DFT results

According to r²SCAN, Cd₃SrO₄ (Cmmm, No. 65) has an energy offset between the first and second valence bands of 0.07 eV.
According to r²SCAN, Pb₂KP₅O₁₅ (Pc, No. 7) has an energy offset between the first and second valence bands of 0.05 eV.
At the r²SCAN+rVV10 level, C₇H₇ClN₂ (Cc, No. 9) shows an energy offset between the first and second valence bands of 0.06 eV.
At the r²SCAN level, TiAl₂MgO₆ (R3, No. 146) shows an energy offset between the first and second valence bands of 0.00 eV.
According to r²SCAN, lithium hexafluorostannate (Li₂SnF₆) (P4₂/mnm, No. 136) has an energy offset between the first and second valence bands of 0.07 eV.
According to r²SCAN+rVV10, C₂₆H₃₈Cl₂N₂O₄Ru₂ (P1̄, No. 2) has an energy offset between the first and second valence bands of 0.73 eV.
According to r²SCAN+rVV10, C₅H₆ClN₃O₂ (P1̄, No. 2) has an energy offset between the first and second valence bands of 0.14 eV.
According to r²SCAN+rVV10, SnTl₂SeS (P2₁/m, No. 11) has an energy offset between the first and second valence bands of 0.66 eV.
According to r²SCAN+rVV10, cadmium iodide (CdI₂) (R3̄m, No. 166) has an energy offset between the first and second valence bands of 0.00 eV.
According to r²SCAN+rVV10, TaYBa₂S₆ (R3̄m, No. 166) has an energy offset between the first and second valence bands of 0.05 eV.
At the r²SCAN+rVV10 level, Ba4TiP4 (P-43n) shows an energy offset between the first and second valence bands of 0.00 eV.
According to r²SCAN, Na₂PbC₂O₆ (R3̄, No. 148) has an energy offset between the first and second valence bands of 0.18 eV.
According to r²SCAN, Pd₃MgO₆ (Cmmm, No. 65) has an energy offset between the first and second valence bands of 0.97 eV.
At the r²SCAN+rVV10 level, RbKPtP2 (Cmcm) shows an energy offset between the first and second valence bands of 1.03 eV.
At the r²SCAN+rVV10 level, Ac₂LaCs₃S₆ (C2/m, No. 12) shows an energy offset between the first and second valence bands of 0.00 eV.
At the r²SCAN+rVV10 level, Bi₂Rb₈Se (Immm, No. 71) shows an energy offset between the first and second valence bands of 0.00 eV.